transition state of the gas-phase ligand exchange Rh(Me-amd)(CO)2 + GeH4 → RhH(CO)2 + GeH3N(C(CH3)(NCH3))(CH3), singlet path; Me-amd: N,N'-dimethylacetamidinate | ωB97X-D3(BJ) | Rh-N distance (breaking bond) 2.05 Å | Rh-N Mayer bond order (breaking bond) 0.52 | Ge-H distance (breaking bond) 1.62 Å | Ge-H Mayer bond order (breaking bond) 0.60 | Rh-H distance (forming bond) 1.77 Å | Rh-H Mayer bond order (forming bond) 0.36